Simulation summary

Task: estimate the DD-PBE0 on HSE06 geometries result for an Al_{Sn} center in tetragonal rutile tin dioxide (charge +1, spin 1, about C1 symmetry, nucleus: Sn with 6 O at 2.03 to 2.25 Å, 2.25 Å from the atom with the most spin, mean of 2 alike) (remark: the isotropic part lacks core polarization).
Answer: isotropic ¹¹⁹Sn hyperfine coupling a 52.0 MHz and axial ¹¹⁹Sn hyperfine coupling b (A∥ = a + 2b) 2.41 MHz

Task: estimate the r2SCAN on HSE06 geometries result for a Sn_{Si} center in α-quartz silica (P3221) (charge -1, spin 1/2, about C1 symmetry, nucleus: Sn with 4 O at 1.98 to 2.07 Å, part of the defect and with the most spin) (remark: a lower, rearranged state exists; the isotropic part lacks core polarization).
Answer: isotropic ¹¹⁹Sn hyperfine coupling a -15487 MHz and axial ¹¹⁹Sn hyperfine coupling b (A∥ = a + 2b) -171 MHz